Computed values

* TiAu3 (Pmmn, no. 59): revTPSS density of states within about 0.2 eV of the Fermi level 0.646 states/eV per atom
* CuAgCdGeSe2Te2 (P1): WC computed band gap 0.0 eV